Calculated properties

Q: What does r2SCAN meta-GGA give for ZrCrN2 [R-3m]?
A: The average DOS within approximately ±0.2 eV of the Fermi level is 0.191 states/eV per atom, the Fermi velocity averaged over the Fermi surface is 7.097 10⁵ m/s, the spin polarisation of the electronic states near the Fermi level is -75.97 % and the maximum atom-resolved spin moment is 2.381 μB.